{"formula": "low-density non-crystalline InGaZnO₄ (mass density 5.53 g/cm³)", "case": "In atom (neighbours O at 2.10, 2.17, 2.17, 2.23, 2.26 and 2.32 Å; nearest metal Zn at 3.03 Å; 4.86 Å from the defect) at an O vacancy (charge +1; the missing O was bonded to 2 In and 1 Zn; nearest metals In at 2.1 Å, In at 2.1 Å, Zn at 2.7 Å, Zn at 3.6 Å and Zn at 3.7 Å)", "xc": "r2SCAN meta-GGA", "remark": "not checked against measurements; a learned potential made the glass; it may ionize in a larger cell; this method's Ga and In couplings were 30 to 70% too small in two measured radicals; the isotropic part lacks core polarization; this form is never the stable one in HSE06", "¹¹⁵In isotropic hyperfine coupling constant [MHz]": 212, "smallest-magnitude principal value of the ¹¹⁵In hyperfine tensor [MHz]": 208, "principal value of A(¹¹⁵In) with the second-largest magnitude [MHz]": 209, "¹¹⁵In A-tensor principal value (largest by absolute value) [MHz]": 220}